cubic Sc2Ni6B (Fm-3m), point defect Ga_B, on 1 of 4 sublattice sites | LDA (remark: doubtful: the average over energy may be far from the value at the Fermi level itself, and can even change the other way) | density of states within about 0.4 eV of the Fermi level 0.505 states/eV per atom
cubic PdNiSb(110) (F-43m), slab thickness = 4.1 Å | r²SCAN | surface energy 1.18 J/m²
AlSb (P42/mnm), (100) surface, 18.7 Å film | GGA-PBEsol | ionization potential 5.13 eV [lab value: AlSb (F-43m): ionisation energy = 5.2 eV]
cubic Mn7CrCo4Ge4 (P-43m) | GGA-PBEsol (remark: doubtful) | volume 11.3 Å³ per atom
hexagonal Ti3Pt2NiAl3 (P-62m) | r²SCAN | bulk modulus 168 GPa
Zr2N2O (C2/m), (010) surface, 8.5 Å film | HSE | mean distance to the nearest neighbour 2.056 Å | distance between the film's outermost nuclei 6.763 Å | shortest distance between two atoms 2.009 Å
zircon-type ZrSiO4, vanadium incorporated on the Si sublattice, on 1 of 8 sublattice sites | r²SCAN | lattice constant a 6.644 Å | lattice constant c 6.027 Å | mean distance from the doped site to its 4 nearest neighbours 1.756 Å | change in volume per atom 1.274 %
orthorhombic Mg6Sn5Bi (Immm) | r²SCAN | density of states within about 0.4 eV of the Fermi level 0.411 states/eV per atom
CsRbTlSb (Imm2), (100) surface, 4.6 Å film | MS-B86bl | theoretical band gap 0.88 eV
tetragonal NpOS (P4/nmm), neutral point defect v_Np, 24-atom supercell | PBEsol+SOC (remark: doubtful) | density of states within about 0.4 eV of the Fermi level 1.327 states/eV per atom
monoclinic LaIrO4(001) (P2_1/c), slab thickness = 7.4 Å | BEEF-vdW | work function 4.73 eV
orthorhombic Mg3SSe2(100) (Immm), slab thickness = 3.8 Å | LDA | ionization potential 5.74 eV